First-principles data

We ran DFT-PBEsol on TiN and found that its N(E) within ~0.4 eV of EF is 0.409 states/eV per atom, its shear modulus (VRH average) is 204.8 GPa, its E_VRH is 500.6 GPa, its C11 is 660.7 GPa, its C12 is 119.7 GPa and its C44 is 169.8 GPa. Experimentally, it has a shear modulus of 192 GPa (cubic), a Young's modulus of 350 GPa, a C11 of 625 GPa (cubic), a C12 of 165 GPa (cubic) and a C44 of 170 GPa (cubic). We ran DFT (r2SCAN) on tetragonal InScAl2Sb4 (I-4, tetragonal) and found that its volume per atom is 32 Å³/atom.